When the etch step (*Ge)GeF3 + H2O(g) → *GeH + GeF3(OH)(g) (H2O breaking the last Ge-Ge back bond; once the site has reacted with 2 F2) on Ge(111) surface with each topmost Ge atom bonded to one F atom (1.25 nm² surface cell) is calculated with HSE06-D3(BJ)//r2SCAN+rVV10 (remark: r2SCAN+rVV10 missed its lab check on barriers; a higher saddle may lie on the way; an adsorbed atom starts beneath the surface; may include the relief of strain in an etched pit; other bonds change too), the reverse barrier height measured from the adsorbed product state is 0.80 eV.
We ran r2SCAN+rVV10 on the reaction Ta(NMe2)5 → Ta(NMe2)4* + NMe2* (dissociative adsorption) on bare (0001) face of low quartz (SiO₂) terminated by siloxane groups (1.44 nm² supercell) (remark: this method missed its lab check on barriers; another bond may react more easily; may be largely strain) and found that its Ea,rev is 0.13 eV.